DFT results

| formula | system | method | shortest centre–ligand La–C bond distance [angstrom] | maximum centre-to-ligand La–C distance [angstrom] | smallest allyl-La-allyl angle [degrees] | largest allyl-La-allyl angle [degrees] |
|---|---|---|---|---|---|---|
| gaseous La(allyl)3⁻ | doublet, anion of: tris(allyl)lanthanum | ωB97X-D3(BJ) | 2.731 | 2.815 | 118 | 122 |